DFT results

unsupported (100) nanosheet comprising 6 cationic layers of orthorhombic Pca21-ZrO2, polar axis [001], replacements of 3 O by 2 N, 1 per side per 26 Å² cell; r²SCAN+rVV10 (remark: not checked against measurements; the k-mesh can miss a band edge); bulk-referenced electron affinity (average of the two surfaces): 3.62 eV